With HSE06 on r2SCAN geometries, we obtain for an O atom (bonded to 3 Ga; 3.04 Å from the defect) at an O vacancy with one H 3.9 Å away (charge -1; as H on metal; the missing O was bonded to 2 In and 1 Ga; the metals nearest to the vacant site are In at 1.6 Å, In at 2.0 Å, In at 2.9 Å, In at 3.5 Å and Ga at 3.5 Å) in InGaZnO4 in a low-density amorphous state at 5.24 g/cm³ (remark: such values missed their lab check; a learned potential made the glass; metals trap two of the electrons, and in HSE06 such forms are almost never as stable as charge +1) a ¹⁷O quadrupole coupling constant (C_Q) of 5.89 MHz. With r2SCAN+rVV10 on rescaled r2SCAN geometries, we obtain for He trapped at a vacancy of Ru in tetragonal Ru2Al3 [No. 139] (He coordinated by 9 Al and 5 Ru, vacancy formation energy included, He referenced to He gas and removed Ru to elemental Ru) (remark: not checked against measurements) a solution energy without ZPE correction of 4.25 eV and a solution energy including r2SCAN zero-point energy of 4.33 eV.